Simulation summary

Q: What does r2SCAN+rVV10 shifted to the HSE06 gap give for C4H6F4O2 in P2_1/c?
A: The direct optical absorption onset E_onset at 1 μm⁻¹ is 8.07 eV, the computed absorption threshold measured from the band-gap energy is 0.15 eV, the direct optical absorption onset E_onset at 10 μm⁻¹ is 9.85 eV, the optical absorption coefficient for vertical transitions at a wavelength of 589 nm is 0.00 per μm and the theoretical maximum power conversion efficiency of a 0.5 μm thick solar cell from direct absorption is 0.0 %.

Q: What does r2SCAN+rVV10 give for C6H15N3O7 in P2_1?
A: The density of states effective mass for electrons is 21 m_e, the conduction-band effective DOS at room temperature is 2.4e+21 per cm³, the E_CB2 − E_CB1 is 0.00 eV, the hole density-of-states effective mass is 26 m_e, the valence band effective density of states N_v at room temperature is 3.4e+21 per cm³ and the splitting of the top two valence bands is 0.00 eV.